First-principles data

According to DFT-r2SCAN, Ag2ScF5 in Pnma has a bulk modulus B0 of 71 GPa. According to DFT-r2SCAN, Np2N3 in Ia-3 has a mean Bader atomic volume of neptunium of 17.4 Å³ and a mean Bader atomic volume of nitrogen of 13.9 Å³. At the r²SCAN+rVV10 shifted to the HSE06 gap level, NbSeSCl2 in P-1 shows a 589 nm refractive index for polarization 26° off the c-axis of 2.54, a refractive index for 589 nm light polarised at an angle of 44° to the a-axis of 2.61 and an index of refraction at 25° to the b-axis for a wavelength of 589 nm of 2.79. At the r²SCAN+rVV10 level, SrSb2 in Cmm2 shows an electric field gradient (EFG) Vzz at strontium nuclei of -2.58 ×10²¹ V/m², a ηQ(Sr) of 0.42, a size of the Sr NMR quadrupolar coupling CQ of 19.0 MHz and a highest-frequency Sr NQR line of 3.12 MHz. At the DFT-r2SCAN level, Y2(SeO3)3 in P63/m shows a basal-plane hole effective mass of 7.2 mₑ and a hole effective mass along c of 34 mₑ. According to r²SCAN+rVV10, RbPbYCl6 in P-31c has an electric field gradient (EFG) Vzz at rubidium nuclei of 0.73 ×10²¹ V/m², a ηQ(Rb) of 0.00, a size of the Rb NMR quadrupolar coupling CQ of 2.37 MHz, a highest-frequency Rb NQR line of 1.18 MHz, an electric field gradient (EFG) Vzz at lead nuclei of 5.08 ×10²¹ V/m² and a ηQ(Pb) of 0.00. At the DFT-r2SCAN level, Ag2HgGeS4 in I-42m shows a Ge 4p orbital occupancy per atom of 2.1, a S 3p orbital occupancy per atom of 4.8 and an occupied S 3p band center relative to the valence band maximum of -3.12 eV. According to r²SCAN+rVV10, Bi2CuSnSe5 in Cmc21 has a ⟨q_Bader⟩(Bi) of 1.08 e, a ⟨q_Bader⟩(Cu) of 0.43 e, a ⟨q_Bader⟩(Sn) of 1.09 e and a ⟨q_Bader⟩(Se) of -0.74 e. According to DFT-r2SCAN, Ag4AuSn in Amm2 has a ħω_p (intraband, unscreened) of 6.47 eV, an unscreened plasma energy (minimum over polarisation directions) of 5.73 eV, a LSPR quality factor −ε′/ε″ (λ = 633 nm) of 1.5, a solar absorptance of an opaque sample of 22 %, a T_vis of a 10 nm film of 32 % and a width of the hyperbolic region of 0.00 eV. At the DFT-r2SCAN level, Y3AgGeS7 in P63 shows an E_hull of 14 meV atom⁻¹, a cohesive energy (E_coh) of 4.93 eV/atom and a crystal density of 4.44 g/cc. At the DFT-r2SCAN level, Ra2CaUO6 in C2/m shows a ⟨q_Bader⟩(Ra) of 1.63 e, a ⟨q_Bader⟩(Ca) of 1.58 e, a ⟨q_Bader⟩(U) of 2.91 e and a ⟨q_Bader⟩(O) of -1.29 e. At the DFT-r2SCAN level, LaTiPt2Al in I-4m2 shows an avg. Im ε_inter for λ from 800 to 2500 nm of 39. According to r²SCAN+rVV10, K5PaTe5 in C2/m has a K 3p orbital occupancy per atom of 6.0, an occupied K 3p band center relative to the valence band maximum of -13.55 eV, a Pa 6d orbital occupancy per atom of 2.8, a Pa 5f orbital occupancy per atom of 1.7, an occupied Pa 5f band center relative to the valence band maximum of -0.62 eV and a Te 5s orbital occupancy per atom of 1.7. At the r²SCAN+rVV10 level, KZr2Te6 in Amm2 shows a real part of the dielectric function at 633 nm of 6.3 and an absorptive part ε2 of the complex permittivity for 633 nm light of 5.9. According to r²SCAN+rVV10 shifted to the HSE06 gap, C14H15NO2 in Aea2 has a n∞ of 1.79, a high-frequency dielectric constant of 3.21, a 589 nm refractive index of 1.86, an optical birefringence (λ → ∞) of 0.371, a birefringence at 589 nm of 0.441 and a constringence of 15. At the r²SCAN with spin–orbit coupling level, Mg2Co3Cu in R-3m shows a Co orbital moment for magnetization along the c axis of 0.084 Bohr magnetons and a μ_orb of Co (spins ∥ a) of 0.074 Bohr magnetons. At the DFT-r2SCAN level, Fe5Co3 in Im-3m shows a d(log moment)/d(log volume) of 0.41 and a bulk modulus of 200 GPa. At the DFT-r2SCAN level, Ni8Rh2Ge in C2/m shows a ⟨q_Bader⟩(Ni) of 0.04 e, a ⟨q_Bader⟩(Rh) of -0.25 e and a ⟨q_Bader⟩(Ge) of 0.17 e. According to DFT-r2SCAN, FeNiP in P4/nmm has a reflectance at 450 nm of 49 %, a reflectance at 550 nm of 52 %, a reflectance at 633 nm of 55 % and a reflectance at 650 nm of 55 %. At the r²SCAN+rVV10 level, C6H9BrN2O6P2 in P-1 shows a C44 of 23.7 GPa, a C55 of 5.0 GPa, a C66 of 7.8 GPa, a C14 of 1.7 GPa, a C15 of 1.1 GPa and a C16 of -3.8 GPa. At the DFT-r2SCAN level, NaFeNbSe3 in P21/m shows a C44 of 39.3 GPa, a C55 of 24.4 GPa, a C66 of 26.9 GPa, a C15 of -0.2 GPa, a C25 of 3.0 GPa and a C35 of 21.5 GPa. At the DFT-r2SCAN level, BaSi6ON8 in Imm2 shows an electric field gradient (EFG) Vzz at barium nuclei of -8.51 ×10²¹ V/m², a ηQ(Ba) of 0.85, a size of the Ba NMR quadrupolar coupling CQ of 48.6 MHz, a highest-frequency Ba NQR line of 27.0 MHz, an electric field gradient (EFG) Vzz at oxygen nuclei of 8.15 ×10²¹ V/m² and a ηQ(O) of 0.49. At the r²SCAN+U level, Li3FeO4 in P2/c shows a C11 of 196 GPa, a C12 of 41.7 GPa, a C13 of 46.2 GPa, a C22 of 217 GPa, a C23 of 46.9 GPa and a C33 of 248 GPa. According to r²SCAN+U+rVV10, Ti3SeBr4Cl3 in P3 has a ⟨q_Bader⟩(Ti) of 1.79 e, a ⟨q_Bader⟩(Se) of -0.95 e, a ⟨q_Bader⟩(Br) of -0.61 e and a ⟨q_Bader⟩(Cl) of -0.67 e. At the DFT-r2SCAN level, Ti4Rh15Sn in P4/mmm shows a Sn 5p orbital occupancy per atom of 2.5 and a mean energy of the filled tin 5p states measured from the Fermi level of -4.39 eV. At the DFT-r2SCAN level, La8CoRuRh2 in P2/m shows a Ru 4d orbital occupancy per atom of 7.4, a mean energy of the filled ruthenium 4d states measured from the Fermi level of -2.14 eV, a Rh 4d orbital occupancy per atom of 8.3 and a mean energy of the filled rhodium 4d states measured from the Fermi level of -2.90 eV. According to DFT-r2SCAN, Ba4Sr3 in P6/mmm has an on-site magnetic moment m_Sr of -0.04 Bohr magnetons. According to DFT-HSE06, CdRhTeO6 in P-31c has a calculated energy band gap of 1.6 eV. According to DFT-r2SCAN, Sc4Si2N in I4/mmm (remark: metallic, and in good metals electrons carry most of the heat) has a bulk modulus divided by modulus of rigidity of 1.69, a compressional wave velocity of 7.66 km s⁻¹, a transverse acoustic velocity of 4.41 km s⁻¹, a vm of 4.90 km s⁻¹, a Debye temperature (ΘD) of 556 K and a κph,min of 1.3 W m-1 K-1. According to DFT-r2SCAN, Tl3AgF6 in C2/m has an E_hull of 0.0 meV atom⁻¹, a cohesive energy (E_coh) of 3.28 eV/atom, a crystal density of 7.78 g/cc and an energy of formation including the spin-orbit interaction of -1.788 eV/atom. According to DFT-r2SCAN, Ti3VGa2 in Cmmm has a 3d-projected local density of states at the Fermi level per eV per titanium atom of 0.86, a 3d-projected local density of states at the Fermi level per eV per vanadium atom of 0.98, a 4s-projected local density of states at the Fermi level per eV per gallium atom of 0.007 and a 4p-projected local density of states at the Fermi level per eV per gallium atom of 0.16. At the r²SCAN+rVV10 level, C6H6CoNO3P in P-1 shows an electric field gradient (EFG) Vzz at nitrogen nuclei of -6.19 ×10²¹ V/m², a ηQ(N) of 0.06, a size of the N NMR quadrupolar coupling CQ of 3.06 MHz, a highest-frequency N NQR line of 2.34 MHz, an electric field gradient (EFG) Vzz at cobalt nuclei of -7.23 ×10²¹ V/m² and a ηQ(Co) of 0.32.